DFT results

We ran MS1 on YbZn<sub>2</sub>As<sub>2</sub> (P-3m1) (remark: doubtful) and found that its density of states within about 0.4 eV of the Fermi level is 0.013 states/eV per atom.
We ran MS1 on ScPd4ZnInGa (Immm) and found that its density of states within about 0.4 eV of the Fermi level is 0.353 states/eV per atom.